First-principles data

Task: estimate the r²SCAN result for NiAsP in Pmn2_1, #31.
Answer: occupation n_3p per P atom 3.5 and barycentre of the filled part of the P 3p band referenced to the Fermi energy -4.13 eV

Task: estimate the r2SCAN+rVV10 result for TlGaHfBr6 in P-31c.
Answer: occupation n_6s per Tl atom 2.0, mean energy of the filled thallium 6s states measured from the valence band edge -3.94 eV, occupation n_6p per Tl atom 0.8, occupation n_4s per Ga atom 1.9, mean energy of the filled gallium 4s states measured from the valence band edge -2.80 eV and occupation n_4p per Ga atom 0.9

Q: What does r²SCAN give for CaCoGa5 in P4/mmm?
A: The occupation n_3d per Co atom is 8.0, the barycentre of the filled part of the Co 3d band referenced to the Fermi energy is -1.64 eV, the occupation n_4s per Ga atom is 1.2, the barycentre of the filled part of the Ga 4s band referenced to the Fermi energy is -6.16 eV, the occupation n_4p per Ga atom is 2.1 and the barycentre of the filled part of the Ga 4p band referenced to the Fermi energy is -3.31 eV.

Task: estimate the r2SCAN+rVV10 result for C6H3Cl2OTl in P2_1/c, #14.
Answer: occupation n_6s per Tl atom 1.9, mean energy of the filled thallium 6s states measured from the valence band edge -3.59 eV, occupation n_6p per Tl atom 0.6, mean energy of the filled thallium 6p states measured from the valence band edge -3.80 eV, occupation n_1s per H atom 0.7 and mean energy of the filled hydrogen 1s states measured from the valence band edge -6.37 eV

Task: estimate the r2SCAN+rVV10 result for Cs2ZrIBr5 in I4mm, #107.
Answer: occupation n_5p per Cs atom 6.0, mean energy of the filled cesium 5p states measured from the valence band edge -7.03 eV, occupation n_4d per Zr atom 2.5, occupation n_5p per I atom 5.4, mean energy of the filled iodine 5p states measured from the valence band edge -1.02 eV and occupation n_4p per Br atom 5.5

Task: estimate the r²SCAN result for Ir3PdSn4 in P2/m.
Answer: occupation n_5p per Sn atom 2.4 and barycentre of the filled part of the Sn 5p band referenced to the Fermi energy -3.64 eV

Q: What does r2SCAN+rVV10 give for C13H9CdN5S5 in P-1, #2?
A: The occupation n_1s per H atom is 0.7, the mean energy of the filled hydrogen 1s states measured from the valence band edge is -6.42 eV, the occupation n_3p per S atom is 4.2 and the mean energy of the filled sulfur 3p states measured from the valence band edge is -2.39 eV.

Q: What does r²SCAN give for La5Ag2Bi in I4/mcm, #140?
A: The occupation n_5d per La atom is 2.2, the barycentre of the filled part of the La 5d band referenced to the Fermi energy is -1.34 eV, the occupation n_4f per La atom is 0.1, the barycentre of the filled part of the La 4f band referenced to the Fermi energy is -1.23 eV, the occupation n_4d per Ag atom is 9.7 and the barycentre of the filled part of the Ag 4d band referenced to the Fermi energy is -5.14 eV.

Q: What does r²SCAN give for Cs3BiV2O8 in P-3m1, #164?
A: The occupation n_3d per V atom is 3.0, the mean energy of the filled vanadium 3d states measured from the valence band edge is -2.70 eV, the occupation n_2p per O atom is 4.9 and the mean energy of the filled oxygen 2p states measured from the valence band edge is -1.68 eV.

Task: estimate the r²SCAN result for filled skutterudite NdRu4Sb12.
Answer: occupation n_5d per Nd atom 2.1, barycentre of the filled part of the Nd 5d band referenced to the Fermi energy -2.60 eV, occupation n_4d per Ru atom 7.6, barycentre of the filled part of the Ru 4d band referenced to the Fermi energy -1.90 eV, occupation n_5s per Sb atom 1.6 and barycentre of the filled part of the Sb 5s band referenced to the Fermi energy -9.08 eV

Task: estimate the r2SCAN+U result for Ni2As2O7 in P1.
Answer: occupation n_3d per Ni atom 8.2, mean energy of the filled nickel 3d states measured from the valence band edge -2.35 eV, occupation n_4s per As atom 0.5, mean energy of the filled arsenic 4s states measured from the valence band edge -9.18 eV, occupation n_4p per As atom 1.2 and mean energy of the filled arsenic 4p states measured from the valence band edge -5.38 eV

Task: estimate the r²SCAN result for FrBi(CO3)2 in C2/c.
Answer: occupation n_2p per O atom 4.8 and mean energy of the filled oxygen 2p states measured from the valence band edge -2.94 eV

Q: What does r²SCAN give for Zr6AlN in R-3, #148?
A: The occupation n_4d per Zr atom is 3.0, the barycentre of the filled part of the Zr 4d band referenced to the Fermi energy is -1.52 eV, the occupation n_3p per Al atom is 2.5, the barycentre of the filled part of the Al 3p band referenced to the Fermi energy is -1.96 eV, the occupation n_2p per N atom is 4.1 and the barycentre of the filled part of the N 2p band referenced to the Fermi energy is -4.99 eV.

Q: What does r2SCAN+rVV10 give for HAsO3 in P21/c?
A: The occupation n_1s per H atom is 0.3, the mean energy of the filled hydrogen 1s states measured from the valence band edge is -6.09 eV, the occupation n_4s per As atom is 0.7, the mean energy of the filled arsenic 4s states measured from the valence band edge is -8.98 eV, the occupation n_4p per As atom is 1.2 and the mean energy of the filled arsenic 4p states measured from the valence band edge is -4.65 eV.

Q: What does r2SCAN+rVV10 give for Ca2Y4Sb3N2 in I4/mmm, #139?
A: The occupation n_4d per Y atom is 1.8, the barycentre of the filled part of the Y 4d band referenced to the Fermi energy is -3.13 eV, the occupation n_5s per Sb atom is 1.6, the barycentre of the filled part of the Sb 5s band referenced to the Fermi energy is -9.70 eV, the occupation n_5p per Sb atom is 4.3 and the barycentre of the filled part of the Sb 5p band referenced to the Fermi energy is -2.81 eV.

Task: estimate the r²SCAN result for Y2Pd2Ag in P4/mbm.
Answer: occupation n_4d per Y atom 1.9, barycentre of the filled part of the Y 4d band referenced to the Fermi energy -2.52 eV, occupation n_4d per Pd atom 9.3, barycentre of the filled part of the Pd 4d band referenced to the Fermi energy -3.46 eV, occupation n_4d per Ag atom 9.8 and barycentre of the filled part of the Ag 4d band referenced to the Fermi energy -4.84 eV